{"compound": "a-InGaZnO4 (low density, 4.75 g/cc)", "system": "O atom (bonded to 1 In and 3 Zn; 2.96 Å from the defect) at interstitial H (charge -1; as H on metal; nearest metals Zn at 1.7 Å, In at 1.8 Å, Zn at 2.9 Å, In at 3.2 Å and Ga at 3.3 Å)", "method": "HSE06 on r2SCAN geometries", "remark": "such values missed their lab check; a learned potential made the glass; usually not the lowest form at this charge", "quadrupole coupling C_Q of ¹⁷O [MHz]": -2.90}